First-principles data

- gaseous IrH2F⁺, doublet, cation of: fluorodihydridoiridium: ωB97X-D3(BJ) zero-point energy 0.477 eV